DFT results

Ti2Co3CuGa2 (Pn-3m)
functional: DFT (r2SCAN)
mean atomic volume: 12.6 Å³ per atom

PbMg2O4 (Pnma)
functional: DFT (r2SCAN)
mean atomic volume: 11.9 Å³ per atom

Zr2SiO6 (P-1)
functional: DFT (r2SCAN)
heat of formation: -3.46 eV atom⁻¹

Ti2Zn3Si (Cmcm)
functional: DFT (r2SCAN)
net magnetization: 0.00 μ_B/atom

In2RuSbO8 (P2/c)
functional: hybrid DFT (HSE06)
calculated direct band gap: 2.46 eV

C28H30O2N8Se8S4 (P-1), (01-1) surface
functional: r²SCAN+rVV10
surface energy γ: 0.15 J/m2

Nd2PdGeRu2O12 (P312)
functional: r²SCAN+rVV10
spin-spiral energy gain over the lowest collinear state: 0.8 meV per magnetic atom
turn angle per unit length of the magnetic spiral: 497 ° per nm
real-space periodicity of the spiral magnetic order: 7 Å
canting angle from collinear alignment of the spin spiral's closest spins that rotate relative to each other: 82 degrees

Mg5CBi2 (Cmc21)
functional: r²SCAN+rVV10
mean atomic volume: 21.9 Å³ per atom

Mo2CoNiPt3 (I4mm)
functional: DFT (r2SCAN)
heat of formation: -0.19 eV atom⁻¹

P2O2Te (P1)
functional: r²SCAN+rVV10
density: 3.85 g/cm^3
energy above the lowest-energy combination of other phases: 67 meV per atom
cohesive energy per atom: 4.20 eV atom⁻¹
density of states at the Fermi energy: 0.05 per eV per atom

Mg3VO4 (Pm-3m)
functional: hybrid DFT (HSE06)
mean atomic volume: 9.5 Å³ per atom

Fe3NbO6 (Cc)
functional: DFT (r2SCAN)
modulus of elasticity in shear: 60 GPa
modulus of elasticity: 158 GPa